Simulation summary

We ran r²SCAN on an O atom (bonded to 2 Ga and 1 Zn; 2.99 Å from the defect) at interstitial H (charge -1; as a hydroxyl; nearest metals Ga at 2.4 Å, Zn at 2.5 Å, Ga at 2.5 Å, Zn at 2.7 Å and Zn at 2.8 Å) in amorphous InGaZnO4 (cooled at 3 K/ps) (remark: such values missed their lab check; a learned potential made the glass; it may ionize in a larger cell; metals trap two of the electrons, and in HSE06 such forms are almost never as stable as charge +1; includes a lasting rearrangement of the glass) and found that its oxygen-17 quadrupolar coupling C_Q is 5.38 MHz and its quadrupolar asymmetry parameter η_Q is 0.40.